Formula, Space group, Theory, Magnetic moment per atom [Bohr magnetons per atom]
RuIr4, I4/m, r²SCAN, 0.00
Pt2Tl3, R-3c, r²SCAN, 0.00
Ca3PdSb2, Pnma, r²SCAN+rVV10, 0.00
Hf6Pd7Al16, Fm-3m, r²SCAN+rVV10, 0.00
Y3ScO6, R-3, r²SCAN, 0.00
Ba8Ca8La8Bi7NbO48, C2/m, r²SCANh, 0.00
TiSi2O6, C2/c, HSEsol, 0.00
Zr2Ni4Zn3, C2/m, r²SCAN, 0.00
LaLuO2, R-3m, r²SCAN+rVV10, 0.00
Sr2GeO4, Pna21, r²SCAN, 0.00
PbCd6O8, Fm-3m, r²SCAN, 0.00
BaSrZr2O6, Imm2, r²SCAN, 0.00
Na2CuTaSe4, Fddd, r²SCAN, 0.00
K4SrU3O12, Im-3m, r²SCAN, 0.00
huttonite (ThSiO4), -, r²SCAN+rVV10, 0.00
TiV3, Cmmm, r²SCAN, 0.00